At the WC level, YInGa2O6 in R3 shows a calculated smallest direct gap of 2.630 eV. At the PBE0@PBE level, Sn2GeSi3N8 in Pm (-2% biaxial strain in the (001) plane) shows a calculated smallest direct gap of 3.952 eV.